First-principles data

1. GeSi9 [R3m, no. 160]: r²SCAN (remark: doubtful: the k-points may have missed a band edge, or a crossing of bands) mean electron mass 0.27 m_e
2. GeSi2 [P-3m1, no. 164], (0001) in-plane biaxial strain of -2%: GFN1-xTB (tight binding) (remark: doubtful: the gap is so narrow that the bands may be inverted) mean electron mass 0.32 m_e
3. InZnKH6 [P-6m2, no. 187]: PBE+U mean electron mass 0.49 m_e
4. Mg2PbSeTe2 [Imm2, no. 44]: GGA-PBEsol (remark: doubtful) mean electron mass 0.52 m_e